Computed values

Task: estimate the evGW0@r2SCAN result for BaSr3O8 (Pmm2).
Answer: theoretical min. direct gap 5.832 eV and median photon energy of the optical transitions 12.92 eV

Q: What does HSE06 give for SrAg4Zn (P-6m2)?
A: The volume is 21.8 A^3/atom.

Q: What does PBEsol give for SrRuO3 (P63mc)?
A: The ΔEf is -1.83 eV per atom.

Task: estimate the rVV10 result for Sb4TeSe3Br4 (P3m1).
Answer: electron band mass 0.36 m_e